Calculated properties

1. Al6GaBAs8 [P3m1]: GGA-PBE average volume per atom 22.4 Å^3/atom
2. D019 Mg$_3$Sn: DFT-LDA average volume per atom 21.3 Å^3/atom